Calculated properties

According to hybrid DFT (HSE06), tetragonal MnTl₂Br₄Cl₂ [#139] (remark: doubtful: it includes the strain energy of another functional's geometry) has a formation energy referenced to the Fm3̄m phases of Tl₂MnBr₆ and Tl₂MnCl₆ of -0.616 meV per atom.